First-principles data

| Compound | Space group | Theory | Remark | Alloy formation enthalpy from the P63/mmc parent compounds URe2 and ScRe2 [meV per atom] |
|---|---|---|---|---|
| trigonal Sc3URe8 | P3m1 | MACE-MPA-0 (machine-learned potential) | doubtful: the cell and its end members may not have kept one structure | 44.00 |